Simulation summary

Formula & Space group & System & Functional & Remark & Result \\
\hline
baddeleyite (ZrO$_{2}$) & - & Ag on the Zr site, charge -2, spin 1/2, about C1 symmetry, nucleus: Zr with 7 O at 1.97 to 2.28 Å, 3.84 Å from the atom with the most spin & hybrid DFT (HSE06) & not checked against measurements; the sign means little, as η is near 1 & ⁹¹Zr quadrupole coupling constant C$_{Q}$ 31.1 MHz; η 0.98 \\
ordered Hf$_{0.5}$Zr$_{0.5}$O$_{2}$ & Pc & defect pair of La on the Hf site and an O vacancy, polar orthorhombic phase, Hf and Zr in alternate (001) planes, charge +2, spin 1/2, on the O site with 2 Hf and 1 Zr at a mean 2.11 Å, about C1 symmetry, nucleus: Zr with 7 O at 2.03 to 2.28 Å, 2.28 Å from the atom with the most spin & DD-PBE0 on HSE06 geometries & the defect's images may have set the spin's place & ⁹¹Zr quadrupole coupling constant C$_{Q}$ -34.9 MHz; spin density integrated over the atom's Voronoi cell -0.005 electrons \\